Simulation summary

La2ZnSi (P21/m), neutral C interstitial, 32-atom cell, from the pure elements
functional: BEEF-vdW
remark: doubtful: it includes the strain energy of another functional's geometry
E$_{form}$: 0.51 eV

rhombohedral AlF$_6$Fe (R$\bar{3}$), neutral Al vacancy defect ($\mathrm{Vac_{Al}}$), 32 atoms per supercell, pure elements as reference
functional: HSE06 hybrid DFT
E$_{form}$: 16.25 eV

triclinic CN$_4$VZr$_4$ (P1), neutral Zr vacancy defect ($\mathrm{Va_{Zr}}$) (site 1 of 4), 30 atoms per supercell, pure elements as reference
functional: r2SCAN meta-GGA
E$_{form}$: 3.06 eV

As2OS2 (P1), neutral O vacancy (site 2 of 2), 30-atom cell, from the pure elements
functional: HSE06+D3(BJ)
remark: doubtful: it includes the strain energy of another functional's geometry
E$_{form}$: 2.69 eV